Computed values

PBEsol on r2SCAN geometries predicts that nickel diffusing by the vacancy mechanism in tetragonal copper dialuminide (space group No. 140) (on the Al sublattice, in a pair with one Al vacancy) (remark: the same calculation in r2SCAN missed its lab check) has an Ea for diffusion at constant cv of 0.74 eV.
optB86b-vdW on r2SCAN geometries predicts that nickel diffusing by the vacancy mechanism in hexagonal tantalum disilicide (space group No. 180) (on the Si sublattice, in a pair with one Si vacancy) (remark: the same calculation in r2SCAN missed its lab check) has an Ea for diffusion at constant cv of 1.18 eV.
PBEsol on r2SCAN geometries gives Zn migration by the vacancy mechanism in TaC (space group Fm-3m) (on C's site, paired with a vacancy of C) (remark: the same calculation in r2SCAN missed its lab check) an Ea for diffusion at constant cv of 3.06 eV.
RPBE on r2SCAN geometries gives molybdenum diffusing by the vacancy mechanism in tetragonal tungsten disilicide (space group No. 139) (on the W sublattice, in a pair with one W vacancy) (remark: the same calculation in r2SCAN missed its lab check; may not be converged with the cell's size; a structure wasn't relaxed in its final electronic state; an upper bound) an Ea for diffusion at constant cv of 6.59 eV.
DFT-r2SCAN predicts that tantalum diffusing by the vacancy mechanism in tetragonal titanium trialuminide (space group No. 139) (on the Al sublattice, in a pair with one Al vacancy) (remark: this method missed its lab check; a lower, disordered structure isn't counted; an upper bound) has an Ea for diffusion at constant cv of 1.20 eV.
RPBE on r2SCAN geometries predicts that ruthenium diffusing by the vacancy mechanism in trigonal tantalum hemicarbide (space group No. 164) (on the Ta sublattice, in a pair with one Ta vacancy) (remark: the same calculation in r2SCAN missed its lab check; a structure wasn't relaxed in its final electronic state) has an Ea for diffusion at constant cv of 2.42 eV.
RPBE on r2SCAN geometries predicts that silicon diffusing by the vacancy mechanism in cubic zirconium nitride (space group No. 225) (on the N sublattice, in a pair with one N vacancy) (remark: the same calculation in r2SCAN missed its lab check) has an Ea for diffusion at constant cv of 3.05 eV.
PBEsol on r2SCAN geometries predicts that gallium diffusing by the vacancy mechanism in cubic scandium trialuminide (space group No. 221) (on the Al sublattice, in a pair with one Al vacancy) (remark: the same calculation in r2SCAN missed its lab check) has an Ea for diffusion at constant cv of 0.98 eV.